{"formula": "In2GaSb3Te9", "case": "sheet", "xc": "PBE0@PBE", "remark": "doubtful", "electron affinity χ [eV]": 4.57}